scalar-relativistic r²SCAN predicts that a free pair of neutral beryllium and calcium atoms (interaction energy as a fraction of the bare internuclear repulsion, lowest state identified) (remark: not checked against measurements) has a screening function at r = 0.7 Å of 0.0610, a screening function at r = 0.8 Å of 0.0454, a screening function at r = 0.9 Å of 0.0329, a screening function at r = 1 Å of 0.0238, a screening function at r = 1.1 Å of 0.0174 and a screening function at r = 1.2 Å of 0.0131.

scalar-relativistic r²SCAN gives an isolated pair of neutral P and In atoms (lowest electronic state found, the interaction energy over the bare nuclei's repulsion) (remark: not checked against measurements) a screening function at r = 0.6 Å of 0.0451, a screening function at r = 0.7 Å of 0.0322, a screening function at r = 0.8 Å of 0.0222, a screening function at r = 0.9 Å of 0.0152, a screening function at r = 1 Å of 0.0105 and a screening function at r = 1.1 Å of 0.00743.

scalar-relativistic r²SCAN gives an isolated pair of neutral Ca and Bi atoms (lowest electronic state found, the interaction energy over the bare nuclei's repulsion) (remark: not checked against measurements) a screening function at r = 0.7 Å of 0.0225, a screening function at r = 0.8 Å of 0.0158, a screening function at r = 0.9 Å of 0.0115 and a screening function at r = 1 Å of 0.00849.

scalar-relativistic r²SCAN predicts that a free pair of neutral lithium and potassium atoms (interaction energy as a fraction of the bare internuclear repulsion, lowest state identified) (remark: not checked against measurements) has a screening function at r = 0.05 Å of 0.709, a screening function at r = 0.07 Å of 0.633, a screening function at r = 0.1 Å of 0.539, a screening function at r = 0.125 Å of 0.476, a screening function at r = 0.15 Å of 0.425 and a screening function at r = 0.2 Å of 0.349.

scalar-relativistic r²SCAN gives a free pair of neutral selenium and yttrium atoms (interaction energy as a fraction of the bare internuclear repulsion, lowest state identified) (remark: not checked against measurements) a screening function at r = 1.3 Å of 0.00339, a screening function at r = 1.4 Å of 0.00241, a screening function at r = 1.5 Å of 0.00169, a screening function at r = 1.6 Å of 0.00107, a screening function at r = 1.8 Å of 0.000223 and a screening function at r = 2 Å of -0.000266.

scalar-relativistic r²SCAN predicts that an isolated pair of neutral Mo and Cd atoms (lowest electronic state found, the interaction energy over the bare nuclei's repulsion) (remark: not checked against measurements) has a screening function at r = 2.4 Å of 3.34e-05, a screening function at r = 2.6 Å of -1.32e-05 and a screening function at r = 2.8 Å of -3.34e-05.

scalar-relativistic r²SCAN predicts that a free pair of neutral beryllium and silicon atoms (interaction energy as a fraction of the bare internuclear repulsion, lowest state identified) (remark: not checked against measurements) has a screening function at r = 1.2 Å of 0.0162, a screening function at r = 1.3 Å of 0.0115, a screening function at r = 1.4 Å of 0.00763, a screening function at r = 1.5 Å of 0.00402, a screening function at r = 1.6 Å of 0.00106 and a screening function at r = 1.8 Å of -0.00273.

scalar-relativistic r²SCAN predicts that an isolated pair of neutral Na atoms (lowest electronic state found, the interaction energy over the bare nuclei's repulsion) (remark: not checked against measurements) has a screening function at r = 0.35 Å of 0.170, a screening function at r = 0.4 Å of 0.137, a screening function at r = 0.45 Å of 0.113, a screening function at r = 0.5 Å of 0.0939, a screening function at r = 0.6 Å of 0.0698 and a screening function at r = 0.7 Å of 0.0566.

scalar-relativistic r²SCAN predicts that a free pair of neutral helium and bismuth atoms (interaction energy as a fraction of the bare internuclear repulsion, lowest state identified) (remark: not checked against measurements) has a screening function at r = 0.35 Å of 0.114, a screening function at r = 0.4 Å of 0.0927, a screening function at r = 0.45 Å of 0.0759 and a screening function at r = 0.5 Å of 0.0628.

scalar-relativistic r²SCAN predicts that a free pair of neutral vanadium and antimony atoms (interaction energy as a fraction of the bare internuclear repulsion, lowest state identified) (remark: not checked against measurements; r2SCAN's free V atom has a configuration that isn't the lowest in CCSD(T)) has a screening function at r = 1.6 Å of 0.00120, a screening function at r = 1.8 Å of 0.000464, a screening function at r = 2 Å of 2.57e-05, a screening function at r = 2.2 Å of -0.000193 and a screening function at r = 2.4 Å of -0.000291.

scalar-relativistic r²SCAN gives a free pair of neutral oxygen and bismuth atoms (interaction energy as a fraction of the bare internuclear repulsion, lowest state identified) (remark: not checked against measurements) a screening function at r = 0.5 Å of 0.0557, a screening function at r = 0.6 Å of 0.0375, a screening function at r = 0.7 Å of 0.0257 and a screening function at r = 0.8 Å of 0.0178.

scalar-relativistic r²SCAN predicts that a free pair of neutral beryllium and tin atoms (interaction energy as a fraction of the bare internuclear repulsion, lowest state identified) (remark: not checked against measurements) has a screening function at r = 0.9 Å of 0.0202, a screening function at r = 1 Å of 0.0148, a screening function at r = 1.1 Å of 0.0110, a screening function at r = 1.2 Å of 0.00821, a screening function at r = 1.3 Å of 0.00611 and a screening function at r = 1.4 Å of 0.00448.

scalar-relativistic r²SCAN predicts that a free pair of neutral vanadium and manganese atoms (interaction energy as a fraction of the bare internuclear repulsion, lowest state identified) (remark: not checked against measurements) has a screening function at r = 0.5 Å of 0.0633, a screening function at r = 0.6 Å of 0.0382 and a screening function at r = 0.7 Å of 0.0232.

scalar-relativistic r²SCAN gives a free pair of neutral molybdenum and gold atoms (interaction energy as a fraction of the bare internuclear repulsion, lowest state identified) (remark: not checked against measurements) a screening function at r = 2.4 Å of -0.000109.

scalar-relativistic r²SCAN predicts that a free pair of neutral iron and thallium atoms (interaction energy as a fraction of the bare internuclear repulsion, lowest state identified) (remark: not checked against measurements) has a screening function at r = 0.8 Å of 0.0122 and a screening function at r = 0.9 Å of 0.00844.

scalar-relativistic r²SCAN predicts that the isolated neutral As–As diatomic system (interaction energy as a fraction of the bare internuclear repulsion, lowest state identified) (remark: not checked against measurements) has a screening function at r = 2 Å of -0.000474.